First-principles data

Compound  Symmetry  Case  Theory  Remark  Result
hexagonal Ho$_2$Ni$_{12}$P$_7$  P-6  -  DFT (PBE)  -  volume per atom 12.3 A^3/atom
Ga4Te3S  Cmmm  -  DFT (PBEsol)  doubtful: it includes the strain energy of another functional's geometry  E$_f$ -0.25 eV/atom
trigonal Au$_5$CuSn$_6$  P-3m1  -  DFT (PBE)  -  electronic DOS in a window of about ±0.4 eV centered on the Fermi energy 0.351 states/eV per atom
GaB3N2As2  Amm2  -  PET-OMAD-S (machine-learned potential)  -  volume per atom 11.3 A^3/atom
Li2Ga2Se3Te  R3m  -  PBE+D3(BJ)  -  E$_f$ -0.38 eV/atom
tetragonal LaBiAl$_2$O$_6$  P4/mmm  -  DFT (PBEsol)  doubtful  electron band mass 0.46 m0
Al7Ga2P3As6  Cm  -4.5% uniaxial strain along [100]  DFT (LDA)  -  electron band mass 0.35 m0
rhombohedral ScInO$_3$  R3c  -  CHGNet 0.3.0 (machine-learned potential)  without LO-TO splitting  top zone-centre optical mode 562 cm⁻¹